MnFe<sub>3</sub>Co (1 1 0) [Imm2], 6.0 Å thin film
functional: DFT (r2SCAN)
remark: doubtful
E<sub>vac</sub> − E<sub>F</sub>: 5.02 eV

Fe<sub>5</sub>As (0 1 0) [Cmmm], 5.9 Å thin film
functional: DFT (r2SCAN)
remark: doubtful
E<sub>vac</sub> − E<sub>F</sub>: 4.77 eV

Hf<sub>4</sub>Rh<sub>3</sub>Zn (1 0 0) [I4/mmm], 6.9 Å thin film
functional: r²SCAN+SOC
remark: doubtful: the cells may differ in a second way, such as a distortion that only some of them made, so their differences needn't come from the stated change
E<sub>vac</sub> − E<sub>F</sub>: 4.18 eV

Ba<sub>2</sub>Rh<sub>2</sub>Zn (11-20) [R-3m], 4.4 Å thin film
functional: DFT (LDA)
remark: doubtful
E<sub>vac</sub> − E<sub>F</sub>: 1.87 eV